* KCrO$_{2}$F$_{3}$ (space group Pmm2): hybrid DFT (HSE06) theoretical band gap 2.78 eV
* ZrSe2S (space group P21/m): hybrid DFT (HSE06) theoretical band gap 1.28 eV
* Fe$_{3}$Co$_{4}$Si (space group Im-3m): DFT (PBE) theoretical band gap 0.00 eV
* ScNbO (space group P4/nmm): DFT (r2SCAN) theoretical band gap 0.00 eV